First-principles data

Rb₂LaBiTe₃S (Pm) by r2SCAN (remark: doubtful) => electron effective mass 0.33 m_e
In₃PAsBi (Imm2) by r2SCAN => lowest optical phonon at the zone centre (negative if imaginary) 31.61 cm⁻¹, mean lattice thermal conductivity at 300 K 5.403 W/(m K), mean lattice thermal conductivity at 300 K with a single isotope of each element 5.407 W/(m K)
wulfenite (PbMoO₄) by PBEsol => formation energy -1.85 eV/atom [experiment: formation enthalpy = -1051.9 kJ/mol (wulfenite, 298.15 K)]
Ga₂InN₂As (P3m1) by PBEsol => formation energy -0.06 eV/atom
Ca₃AsBrCl₂ (P4/mmm) by rVV10 => volume 28.0 Å³/atom
LiPdAu₆ (I4/mmm) by PBEsol => density of states within about 0.2 eV of the Fermi level 0.345 states/eV per atom, shear modulus (Hill average) 31.30 GPa, Young's modulus (Hill average) 87.85 GPa, elastic constant C11 183.2 GPa, elastic constant C12 145.8 GPa, elastic constant C13 135.7 GPa
CaLaZnIn (F-43m) by HSE06 => volume 28.2 Å³/atom
YCdNS (R3̄m) by r2SCAN+D3(BJ) => calculated smallest direct gap 0.936 eV